Calculated properties

Ti₂SiC (P6₃/mmc), no spin / r²SCAN / ΔHf -0.86 eV per atom
Gd₂SCl₄ (C2/c) / r2SCAN+rVV10 / ΔHf -2.62 eV per atom
Na₃ScB₂O₆ (P2₁/c) / r²SCAN / ΔHf -2.68 eV per atom
Sr2Hf3O8 (C2/m) / HSE06 / ΔHf -3.46 eV per atom
YI₃ (yttrium triiodide) (R3̄) / r2SCAN+rVV10 / ΔHf -1.62 eV per atom; vs measured: formation enthalpy -147.4 kcal/mol (298 K)
V₃Ti₂C₄ (C2/m) / r²SCAN / ΔHf -0.74 eV per atom
Ca2CdAs2 (Cm) / r2SCAN+rVV10 / ΔHf -1.12 eV per atom
melilite-type Be₂Gd₂GeO₇ / r²SCAN / ΔHf -3.08 eV per atom
Nb₃Si₂ (P4/mbm) / r²SCAN / ΔHf -0.70 eV per atom
α-sodium tetrahydroaluminate / r2SCAN+rVV10 / ΔHf -0.22 eV per atom; vs measured: formation enthalpy -27 kcal/mol (298 K, crystalline)
Mn2Pd3CuIn2 (R3m) / r²SCAN / ΔHf -0.43 eV per atom
BaS2 (C2/c) / r2SCANh / ΔHf -1.71 eV per atom
BeOs₃Ti₄ (P4/mmm) / r²SCAN / ΔHf -0.66 eV per atom
Zr₃YN₄ (Cmmm) / r²SCAN / ΔHf -1.94 eV per atom
Cu(CO₃)(OH) (P6₃/m) / r2SCAN+rVV10 / ΔHf -1.00 eV per atom
Rb4H4Te2O10·10H2O (P-1) / r2SCAN+rVV10 / ΔHf -1.25 eV per atom